Simulation summary

r2SCAN on r2SCAN+rVV10 geometries gives one NH3 molecule in organosilicate glass (SiCOH) with CH3/Si = 2/3 (Si$_{27}$C$_{18}$O$_{45}$H$_{54}$ model) (bottleneck of one cell, d(center–nearest atom) = 1.9 Å in the unperturbed host, guest–host d$_{min}$ = 2.11 Å for H···H) (remark: not checked against measurements; the glass is a bond-switching model; what the saddle joins is unconfirmed; the barrier is only a lower bound for its path; a lower path may be missing) a barrier to permeation (highest point of the easiest path through the glass, relative to the free gas) of 0.13 eV and a barrier to diffusion (highest point of the easiest path through the glass, relative to the lowest site) of 0.34 eV.
r2SCAN on r2SCAN+rVV10 geometries predicts that one Xe atom in borophosphosilicate glass with three B and two P to 14 Si (modelled as Si28B6P4O75) (at one cell's bottleneck, in a ring of 5 Si, 2 P and 7 O atoms, centred 0.87 Å from the nearest atom of the undisturbed glass, closest contact Xe to O 2.87 Å) (remark: not checked against measurements; the glass is a bond-switching model; bonds of the glass change; counted from a lower form of the glass) has a barrier to permeation (highest point of the easiest path through the glass, relative to the free gas) of 2.39 eV and a barrier to diffusion (highest point of the easiest path through the glass, relative to the lowest site) of 2.20 eV.
rev-vdW-DF2 on r2SCAN+rVV10 geometries gives one Kr atom in bond-switch-generated a-SiO$_{2}$ of normal density (bottleneck geometry for a single cell: centre to nearest atom of the empty glass 2.27 Å, ring composition 7 Si and 7 O, shortest guest–glass separation Kr···O 2.65 Å) (remark: the same calculation in r2SCAN+rVV10 missed its lab check on average over such films; the glass is a bond-switching model) a barrier to permeation (highest point of the easiest path through the glass, relative to the free gas) of 1.42 eV and a barrier to diffusion (highest point of the easiest path through the glass, relative to the lowest site) of 1.72 eV.
PBE0-D3(BJ) on r2SCAN+rVV10 geometries gives one CO molecule in amorphous hydrogenated carbon (a-C:H) containing 36 at.% hydrogen (C$_{96}$H$_{54}$ model) (bottleneck site of one cell, centred 1.32 Å from the nearest atom of the original gas-free glass, encircled by 21 C ring atoms, nearest contact oxygen to hydrogen at 2.03 Å) (remark: not checked against measurements; the glass is a bond-switching model; for the intact gas, which may also react with the glass) a barrier to permeation (highest point of the easiest path through the glass, relative to the free gas) of 1.16 eV and a barrier to diffusion (highest point of the easiest path through the glass, relative to the lowest site) of 1.52 eV.
PBE0-D3(BJ) on r2SCAN+rVV10 geometries gives one Ar atom in hydrogenated amorphous silicon carbon nitride (SiCN:H) with 39 at.% H (model composition Si$_{36}$N$_{22}$C$_{28}$H$_{54}$) (bottleneck of one cell, d(center–nearest atom) = 1.81 Å in the unperturbed host, guest–host d$_{min}$ = 2.62 Å for Ar···H) (remark: not checked against measurements; the glass is a bond-switching model) a barrier to permeation (highest point of the easiest path through the glass, relative to the free gas) of 0.22 eV and a barrier to diffusion (highest point of the easiest path through the glass, relative to the lowest site) of 0.45 eV.
r2SCAN on r2SCAN+rVV10 geometries predicts that one H2 molecule in SiOCN (amorphous, 11 at% H, model formula Si$_{40}$O$_{40}$N$_{18}$C$_{10}$H$_{14}$) (at one cell's bottleneck, in a ring of 8 Si, 1 C, 2 N and 5 O atoms, centred 2.15 Å from the nearest atom of the undisturbed glass, closest contact H to H 2.09 Å) (remark: not checked against measurements; the glass is a bond-switching model; the top is approximate, as no saddle converged) has a barrier to permeation (highest point of the easiest path through the glass, relative to the free gas) of 0.15 eV and a barrier to diffusion (highest point of the easiest path through the glass, relative to the lowest site) of 0.19 eV.
rev-vdW-DF2 on r2SCAN+rVV10 geometries predicts that one triplet O2 molecule in amorphous Si$_{40}$C$_{44}$H$_{60}$ (SiC:H, [H] = 42 at.%) (bottleneck of one cell, d(center–nearest atom) = 1.3 Å in the unperturbed host, guest–host d$_{min}$ = 2.06 Å for O···H) (remark: not checked against measurements; the glass is a bond-switching model; the search can miss sites where the gas takes an electron or reacts) has a barrier to permeation (highest point of the easiest path through the glass, relative to the free gas) of 0.87 eV and a barrier to diffusion (highest point of the easiest path through the glass, relative to the lowest site) of 1.09 eV.
rev-vdW-DF2 on r2SCAN+rVV10 geometries predicts that one CO molecule in P-doped silica glass (PSG, atomic P/Si = 1/8, Si$_{32}$P$_{4}$O$_{74}$ supercell) (remark: not checked against measurements; the glass is a bond-switching model; in some cells what the saddle joins is unconfirmed, or the top is approximate, as no saddle converged) has a barrier to permeation (highest point of the easiest path through the glass, relative to the free gas, median over 5 cells) of 0.90 eV and a barrier to diffusion (highest point of the easiest path through the glass, relative to the lowest site, median over 5 cells) of 1.21 eV.
rev-vdW-DF2 on r2SCAN+rVV10 geometries predicts that one H2 molecule in sp²-bonded amorphous phase of BN (bottleneck of one cell, ring atoms: 8 B and 8 N, center to nearest atom of unperturbed glass: 2.03 Å, shortest contact: 2.16 Å for H–B) (remark: not checked against measurements; the glass is a bond-switching model; for the intact gas, which may also react with the glass) has a barrier to permeation (highest point of the easiest path through the glass, relative to the free gas) of 0.55 eV and a barrier to diffusion (highest point of the easiest path through the glass, relative to the lowest site) of 0.67 eV.